* amorphous Ga2O3, Ga atom (neighbours O at 1.89, 1.90, 1.94, 1.95 and 1.95 Å; nearest metal Ga at 2.89 Å; 4.93 Å from the defect) at an O vacancy (charge +1; the missing O was bonded to 3 Ga; nearest metals Ga at 1.8 Å, Ga at 1.9 Å, Ga at 2.2 Å, Ga at 3.4 Å and Ga at 3.5 Å): HSE06 on r2SCAN geometries (remark: a learned potential made the glass; this form is never the stable one in HSE06) site-projected s spin magnetisation (PAW sphere) 0.002 electrons, on-site p spin magnetisation within the PAW radius 0.003 electrons, d contribution to the atomic spin moment inside the PAW sphere 0.001 electrons
* amorphous Ga-Zn-O with Ga:Zn = 1:1, Ga atom (neighbours O at 1.84, 1.87 and 1.98 Å; nearest metal Ga at 2.86 Å; 1.95 Å from the defect) with the most spin in its sphere at an O vacancy holding one H (charge 0; as H on metal; the missing O was bonded to 2 Ga and 1 Zn; nearest metals Ga at 1.6 Å, Ga at 2.0 Å, Zn at 2.2 Å, Ga at 3.3 Å and Ga at 3.5 Å): LAK on r2SCAN geometries (remark: a learned potential made the glass; it may ionize in a larger cell; this form is never the stable one in HSE06) site-projected s spin magnetisation (PAW sphere) 0.191 electrons, on-site p spin magnetisation within the PAW radius 0.118 electrons, d contribution to the atomic spin moment inside the PAW sphere -0.002 electrons
* low-density a-InGaZnO4 model with ρ = 5.53 g·cm⁻³, O atom (bonded to 2 In and 2 Zn at 1.96 to 2.15 Å), quenched sample no. 6, free of defects: r2SCAN with semicore states (remark: such values missed their lab check; a learned potential made the glass; the sign means little, as η is near 1) ¹⁷O quadrupole coupling C_Q (eQV_zz/h) -2.59 MHz
* the gas-phase dissociative ionization e⁻ + AlCl3(AsH3) → AlCl2(AsH3)⁺ + Cl + 2 e⁻: ωB97M-V//ωB97X-D3(BJ) (remark: not checked against measurements) thermochemical threshold at 0 K 11.48 eV
* reactant-side complex along the gas-phase abstraction path from PtCl2(CO)2 + SiCl3 to PtCl(CO)2 + SiCl4, spin multiplicity 2: PW6B95-D3(BJ)//ωB97X-D3(BJ) (remark: not checked against measurements; strong spin-orbit coupling is left out) enthalpy change from the free reactants at 298 K -67.7 kJ/mol
* β-Si3N4 (P63/m), interstitial Ag, net spin 1 μB at charge -2 and 0 μB at charge -3: r2SCAN meta-GGA (remark: one charge is never the lowest (negative U); such energies were too low in their lab check) vertical optical ionization energy, electron to the conduction band, initial charge state -3 1.14 eV, E_em for hole capture at q = -3 (vertical, if radiative) 3.84 eV
* gas-phase DI channel e⁻ + MgCl(NCO) → 2e⁻ + Mg(NCO)⁺ + Cl: PBE0-D3(BJ)//ωB97X-D3(BJ) (remark: not checked against measurements) thermochemical threshold at 0 K 12.52 eV
* non-polar Pbcn phase of HfO2 with 6.25% of the cations replaced by Ti, Hf30Ti2O64 SQS supercell, one configuration, matched to the polar phase's (001) plane at -1% biaxial strain, own lowest-energy orientation: DFT-LDA (remark: not checked against measurements) short lattice constant of the pseudocubic cell 4.908 angstrom, intermediate pseudocubic lattice constant 5.118 angstrom, length of the longest pseudocubic cell edge 5.593 angstrom
* amine-functionalized monoclinic HfO2(001) bearing 3.8 bridging NH2 and 3.8 bridging OH groups per square nanometer, N atom (in C6H18HfN3; bonded to 2 C and Hf, and to Hf of the surface) of the adsorbed product of the step N-H* + Hf(NMe2)4 → N-Hf(NMe2)3* + HNMe2, at a coverage of 0.95/nm²: r2SCAN on r2SCAN+rVV10 geometries (remark: the surface is metastable, as it has a lower form; the product may have lower forms) initial-state Bader charge of N (no core hole) -1.25 e, q_Bader(N) with the core hole (hole charge included) -1.19 e, Bader electrons gained by the adsorbate upon core-hole creation (overestimates the charge transfer) 0.21
* w-GaN with 41.7% Sc on the cation sublattice, ordered as complete columns parallel to c, no external stress, supercell composition Ga28Sc20N48, one polar domain: r2SCAN+rVV10 frozen-ion piezoelectric constant e33 -0.82 C/m2, e33^int 2.79 C/m2, clamped-ion elastic constant C33 338 GPa
* ZnO, substitutional Cu on the Zn site (CuZn), charge 0, spin 1/2, about Cs symmetry, nucleus: O with 3 Zn at 1.96 to 1.98 Å and 1 Cu at 1.99 Å, 1.99 Å from the atom with the most spin, mean of 2 alike: PBEsol on HSE06 geometries (remark: not a gapped ground state in this method; its structure isn't quite that of the measured centre; the sign means little, as η is near 1) ¹⁷O C_Q -0.84 MHz
* methylated a-SiO2 representing SiOCH, with surface densities of 2.8 nm⁻² for Si-CH3 and 1.4 nm⁻² for OH, reaction [CH3O3S]* + Ru(tmm)(CO)3 → [CH3O3S]Ru(tmm)(CO)2* + CO (Ru(tmm)(CO)3 = tricarbonyl(trimethylenemethane)ruthenium) at a full inhibitor layer of methanesulfonic acid (bound by MeSO3H + OH* → CH3SO3* + H2O; 0.7 per nm²), surface cell area 1.45 nm², p = 10 Pa: transition-state theory on HSE06-D3(BJ)//r2SCAN+rVV10 (remark: not checked against measurements; an unconfirmed saddle; one patch of a glass that a learned potential made; the slab may have a lower form; with estimated vibrations) log10 of the net rate per site in s⁻¹ at 150 °C, ignoring competing reactions -17.9, log10 of the net rate per site in s⁻¹ at 250 °C, ignoring competing reactions -14.6, log10 of the net rate per site in s⁻¹ at 350 °C, ignoring competing reactions -12.3
* bare (100) face of TiN, reaction RuCp2 → C10H9Ru* + H* (by C-H scission, on the surface's metal atoms; RuCp2 = bis(cyclopentadienyl)ruthenium) at a full inhibitor layer of 3-hexyne (bound by hexyne → C6H9* + ½ H2; 2.8 per nm²), cell footprint 1.78 nm²: optB88-vdW//r2SCAN+rVV10 (remark: not checked against measurements; a higher saddle may lie on the way; an unconfirmed saddle) apparent activation energy relative to the separated reactants 2.20 eV, transition-state energy difference between the inhibited and uninhibited surfaces (inhibited − uninhibited, each at its best site) 1.52 eV
* polar orthorhombic (Pca21) Hf0.5Zr0.5O2 with Be on 3.12% of the cation sites and compensating vacancies on 1.56% of the O sites, (001) film at -2% biaxial strain, one quasi-random Zr16Hf15BeO63 cell: r2SCAN+rVV10 cell volume per cation 32.65 Å^3, d_polar, anion average, referenced to fluorite sites 0.250 angstrom, half the trace of the in-plane stress tensor (tensile positive) -9.6 GPa
* (01-12) surface of InF3, ligand transfer F* + HCl → Cl* + HF, which hands Cl to a top In atom (originally bonded to 6 F), simulation cell with a 1.17 nm² cross-section parallel to the surface: RPBE//r2SCAN+rVV10 (remark: r2SCAN+rVV10 missed its lab check on barriers) ΔE‡ relative to the adsorbed state 0.02 eV, E_TS relative to the separated reactants 0.14 eV, reverse activation barrier relative to the adsorbed products 0.73 eV, maximum energy climb along the path through desorption, from any state to a later one 0.38 eV
* gas-phase reaction Ru(Me-amd)2(CO)2 + NH3 → Ru(NH2)(Me-amd)(CO)2 + HMe-amd, Me-amd: N,N'-dimethylacetamidinato: transition-state theory on ωB97M(2)//PBE0-D3(BJ) (remark: not checked against measurements; the saddle lies below the separated products; the reactants first form a complex; the barrier from the reactants' complex may be much higher) log10 of the rate per molecule in s⁻¹ at a co-reactant partial pressure of 100 Pa and 200 °C -5.1, log10 of the rate per molecule in s⁻¹ at a co-reactant partial pressure of 100 Pa and 300 °C -2.5, log10 of the rate per molecule in s⁻¹ at a co-reactant partial pressure of 100 Pa and 400 °C -0.7
* dissociative (e,2e) ionization of gas-phase TeBr(NH2) to NH2⁺ and neutral TeBr: ωB97M-V//ωB97X-D3(BJ) (remark: not checked against measurements) thermochemical threshold at 0 K 13.38 eV
* amorphous 4:2:3 indium-gallium-zinc oxide, In atom (bonded to 5 O; 3.16 Å from the defect) at an O vacancy (charge 0; the missing O was bonded to 1 In, 1 Ga and 1 Zn; nearest metals Ga at 1.5 Å, Zn at 1.6 Å, In at 2.1 Å, In at 3.2 Å and In at 3.4 Å): LAK on r2SCAN geometries (remark: such values missed their lab check, which had only other elements; a learned potential made the glass; the sign means little, as η is near 1) nuclear quadrupole interaction constant C_Q(¹¹⁵In) 200 MHz
* gaseous WCl5(NHMe2), name: pentachloro(dimethylamine)tungsten: ωB97X-D3(BJ) Hirshfeld partial charge on tungsten 0.48 e, minimum Hirshfeld atomic charge q(Cl) -0.19 e, most positive Hirshfeld charge on a single Cl atom -0.09 e, Hirshfeld charge on the dimethylamine ligand 0.24 e, unpaired spin population on tungsten from Hirshfeld analysis 0.76, minimum stockholder (Hirshfeld) spin population at an individual Cl atom -0.01
* bare (110)-oriented molybdenum surface, surface Mo atom (bonded to 10 Mo, and to Cl of the adsorbate; level with the adsorbate-free surface's top heavy atom; one of 2 alike) beside the adsorbed product of the step HfCl4 → HfCl3* + Cl*, at a coverage of 0.89/nm²: r2SCAN on r2SCAN+rVV10 geometries (remark: the product may have lower forms) initial-state Bader charge of Mo (no core hole) 0.11 e, q_Bader(Mo) with the core hole (hole charge included) -0.31 e
* pair of adjacent S vacancies in the same atomic plane of a freestanding 2H-WS2 monolayer: rev-vdW-DF2 (remark: not checked against measurements) formation energy of the neutral defect relative to α-S 5.89 eV, zero-charge formation energy in W-rich growth conditions 3.40 eV, zero-charge formation energy in S-rich growth conditions 5.89 eV
* binding of Cl⁻ to [RhCl5(H2O)]²⁻ in water to give [RhCl6]³⁻ and H2O: ωB97M-V/C-PCM//B3LYP-D4 with no outer waters (remark: the same calculation in ωB97M-V/SMD missed its lab check) log10 of the association constant at 25 °C -0.4
* loss of one H atom from adsorbed CH3CH2C(O)CHCCHCH to the Ir(211) surface, leaving CH3CH2C(O)CHCCHC* and H*: harmonic transition-state theory on rev-vdW-DF2 (remark: this method missed its lab check on barriers) log10 k_f(200 °C) in s⁻¹ 6.3, log10 k_f(300 °C) in s⁻¹ 7.5, log10 k_f(400 °C) in s⁻¹ 8.4, log10(k_rev/s⁻¹) at 300 °C, per site at unit coverages 4.3
* gallium- and lutetium-codoped wurtzite AlN, with 12.5% and 12.5% of cation sites occupied, respectively, fully relaxed, single Al36Ga6Lu6N48 SQS: r2SCAN+rVV10 (remark: this method missed its lab check) high-frequency dielectric constant perpendicular to the c axis 4.68, high-frequency dielectric constant parallel to the c axis 4.85
* rocksalt Al0.67Sc0.33N co-doped with 2.08% Be on the cation sublattice and 2.08% O on the anion sublattice, fully relaxed, single Al31Sc16BeN47O SQS: r2SCAN+rVV10 effective coordination number of Al 5.8, mean bond length around Al 2.064 angstrom, effective coordination number of Sc 5.9, mean bond length around Sc 2.160 angstrom, effective coordination number of Be 3.0, mean bond length around Be 1.773 angstrom
* gas-phase oxidative addition MoCp2 + SiH2Cl2 → MoH(SiHCl2)Cp2: PW6B95-D3(BJ)//ωB97X-D3(BJ) (remark: the same calculation in ωB97M-V missed its lab check on transition metals' reaction enthalpies) enthalpy change from reactants to products at 298 K -188.6 kJ/mol
* SiH3 on bare CoSi2(111) terminated by a Si-Co-Si trilayer, molecular adsorption, coverage 0.91 nm⁻²: vdW-DF2 (remark: not checked against measurements) adsorbate binding energy E_b (more negative = stronger binding) -1.64 eV
* monoclinic (P21/c) ZrO2 with N on 1.56% of the anion sites and F on 1.56% of the anion sites, Zr32O62NF supercell, cell shape and volume relaxed to zero stress: r2SCAN meta-GGA (remark: not checked against measurements) average high-frequency dielectric constant ε_∞ 4.87
* an N dangling bond (backed by two Si) near the interface of Si3N4 on the polar faces of GaN, 2.4 Å into the amorphous Si3N4 from interface 2, the N face, (000-1), of GaN against Si3N4, total charge 0, reaction: N-H + H′2 → N-H′ + HH′: r2SCAN+rVV10 (remark: one path at one site in one model; an end point may not be fully relaxed; not checked against measurements) energy of the final configuration relative to an isolated uncharged passivated centre and one H2 molecule in vacuum 0.26 eV
* HfAl2O5 in the amorphous state, reaction Al-O + HF → Al-F + H-O of one molecule with one Al-O bond, final state of the reaction at one typical site: 1.74 Å bond, attacked Al with 4 O neighbors, leaving O with 3 Al neighbors, angles to the bond 111° and 133°: r2SCAN+rVV10 (remark: a learned potential made the glass; other bonds change too; the molecule splits at another bond first; the attacked bond doesn't fully break) Al–O distance (attacked atom to leaving atom) 1.78 angstrom, distance from the molecule-derived F to the attacked Al site 1.78 angstrom, F–H distance (F from the molecule, H the transferred atom) 3.35 angstrom, distance d(O–H) between the leaving and transferred atoms 1.00 angstrom
* amorphous 1:3:6 indium-gallium-zinc oxide, Zn atom (neighbours O at 1.91, 1.96, 1.98 and 2.01 Å; nearest metal Zn at 2.86 Å; 3.26 Å from the defect) at interstitial H (charge 0; as H on metal; nearest metals Ga at 1.8 Å, Ga at 2.5 Å, Zn at 2.7 Å, Zn at 3.1 Å and Zn at 3.3 Å): r2SCAN meta-GGA (remark: a learned potential made the glass; the isotropic part lacks core polarization; this form is never the stable one in HSE06) isotropic ⁶⁷Zn hyperfine coupling constant -7.4 MHz, smallest-magnitude principal value of the ⁶⁷Zn hyperfine tensor -6.1 MHz, intermediate-magnitude principal value of the ⁶⁷Zn hyperfine tensor -7.5 MHz, zinc-67 principal hyperfine parameter A of largest magnitude -8.7 MHz
* surface reaction SiCH3* + H* → CH4* + Si* on the Cu(111) surface: harmonic transition-state theory on r2SCAN+rVV10//rev-vdW-DF2 (remark: the same calculation in rev-vdW-DF2 missed its lab check on barriers; only an estimate, as no saddle converged) log10(k_f/s⁻¹) at 200 °C, per site at unit coverages -8.9, log10(k_f/s⁻¹) at 300 °C, per site at unit coverages -5.2, log10(k_f/s⁻¹) at 400 °C, per site at unit coverages -2.6, log10(k_rev/s⁻¹) at 300 °C, per site at unit coverages -1.2